| Crystal | Symmetry | Functional | Result | expt. |
|---|---|---|---|---|
| monoclinic Zr8C2N | C2/m, #12 | r2SCAN+rVV10 | density 6.39 g cm⁻³; decomposition energy (negative if stable) 105 meV atom⁻¹; crystal binding energy relative to isolated atoms 6.88 eV atom⁻¹; density of states at the Fermi energy 0.62 per eV per atom | - |
| orthorhombic VSeS | Imma, #74 | DFT (PBEsol) | density 5.16 g cm⁻³; decomposition energy (negative if stable) 114 meV atom⁻¹; density of states at the Fermi energy 0.74 per eV per atom | - |
| orthorhombic MnMo17S36 | Amm2, #38 | r2SCAN+rVV10 | density 4.85 g cm⁻³; decomposition energy (negative if stable) 30 meV atom⁻¹; crystal binding energy relative to isolated atoms 4.96 eV atom⁻¹ | - |
| triclinic RhBi2 | - | r2SCAN+rVV10 | density 11.31 g cm⁻³; decomposition energy (negative if stable) 19 meV atom⁻¹; crystal binding energy relative to isolated atoms 3.82 eV atom⁻¹; density of states at the Fermi energy 0.18 per eV per atom | RhBi2 (α, P21/c): density 12.06 g/cm³ (powder, 293 K, annealed at 250 C, immersion in CCl4) |